Within r2SCAN+rVV10, Cs₃Fe₂Te₄F (Imm2) is found to have a magnetic moment per atom of 0.0 μB per atom.